First-principles data

## BaPtCuAl5 (space group Imm2)
r2SCAN meta-GGA results
elastic constant C11: 154 GPa
elastic constant C12: 57.4 GPa
elastic constant C13: 33.1 GPa
elastic constant C22: 166 GPa
elastic constant C23: 42.7 GPa
elastic constant C33: 129 GPa

## LiFeSi2O6 (space group P21/c)
r²SCAN+U results
elastic constant C11: 218 GPa
elastic constant C12: 81.7 GPa
elastic constant C13: 39.3 GPa
elastic constant C22: 170 GPa
elastic constant C23: 44.9 GPa
elastic constant C33: 160 GPa

## BH2KMnO9P2 (space group P2_1/c, #14)
r²SCAN+U results
elastic constant C44: 27.3 GPa
elastic constant C55: 36.0 GPa
elastic constant C66: 22.6 GPa
elastic constant C15: -0.5 GPa
elastic constant C25: -4.5 GPa
elastic constant C35: -0.5 GPa

## CuMg30NiO32 (space group P4/mmm)
r²SCAN+U results
elastic constant C11: 292 GPa
elastic constant C12: 119 GPa
elastic constant C13: 98.3 GPa
elastic constant C33: 300 GPa
elastic constant C44: 149 GPa
elastic constant C66: 153 GPa

## Sc2ZrZn (space group P4/mmm)
r2SCAN meta-GGA results
elastic constant C11: 124 GPa
elastic constant C12: 43.3 GPa
elastic constant C13: 57.8 GPa
elastic constant C33: 107 GPa
elastic constant C44: 61.8 GPa
elastic constant C66: 41.2 GPa

## RhInGa2 (space group Cmcm)
r2SCAN meta-GGA results
elastic constant C44: 30.1 GPa
elastic constant C55: 74.9 GPa
elastic constant C66: 58.0 GPa

## CrCu2O4Sc (space group P-3m1, #164)
r²SCAN+U results
elastic constant C11: 241 GPa
elastic constant C12: 75.0 GPa
elastic constant C13: 114 GPa
elastic constant C33: 437 GPa
elastic constant C44: 24.7 GPa
elastic constant C14: -0.4 GPa

## CoO6PtY2 (space group P2_1/c, #14)
r²SCAN+U results
elastic constant C11: 248 GPa
elastic constant C12: 161 GPa
elastic constant C13: 125 GPa
elastic constant C22: 319 GPa
elastic constant C23: 165 GPa
elastic constant C33: 238 GPa

## AgBi4Te7 (space group P-3m1, #164)
r²SCAN+rVV10 results
elastic constant C11: 47.9 GPa
elastic constant C12: 38.8 GPa
elastic constant C13: 21.5 GPa
elastic constant C33: 35.8 GPa
elastic constant C44: 7.4 GPa
elastic constant C14: -5.8 GPa

## MgO6V2 (space group C2/m, #12)
r2SCAN meta-GGA results
elastic constant C44: 58.5 GPa
elastic constant C55: 31.1 GPa
elastic constant C66: 27.9 GPa
elastic constant C15: -23.5 GPa
elastic constant C25: 26.9 GPa
elastic constant C35: -27.4 GPa

## C4H13Cl2N5O2 (space group C2/c)
r²SCAN+rVV10 results
elastic constant C44: 7.1 GPa
elastic constant C55: 10.8 GPa
elastic constant C66: 3.5 GPa
elastic constant C15: -1.9 GPa
elastic constant C25: 7.1 GPa
elastic constant C35: 15.7 GPa

## Ba3SrCu2 (space group C2/m)
r²SCAN+rVV10 results
elastic constant C11: 19.7 GPa
elastic constant C12: 7.8 GPa
elastic constant C13: 6.9 GPa
elastic constant C22: 36.7 GPa
elastic constant C23: 6.4 GPa
elastic constant C33: 20.3 GPa

## As2La2Pt (space group P6_3/mmc, #194)
r²SCAN+rVV10 results
elastic constant C11: 158 GPa
elastic constant C12: 87.6 GPa
elastic constant C13: 60.1 GPa
elastic constant C33: 131 GPa
elastic constant C44: 49.4 GPa

## SiTe5Y5 (space group C2/m, #12)
r²SCAN+rVV10 results
elastic constant C46: 0.6 GPa

## La11Y5O24 (space group C2)
r2SCAN meta-GGA results
elastic constant C44: 55.1 GPa
elastic constant C55: 39.9 GPa
elastic constant C66: 50.2 GPa
elastic constant C15: 0.5 GPa
elastic constant C25: 0.2 GPa
elastic constant C35: 0.5 GPa

## Fe5P4Ti3 (space group Pm, #6)
r2SCAN meta-GGA results
elastic constant C11: 296 GPa
elastic constant C12: 121 GPa
elastic constant C13: 74.9 GPa
elastic constant C22: 286 GPa
elastic constant C23: 121 GPa
elastic constant C33: 328 GPa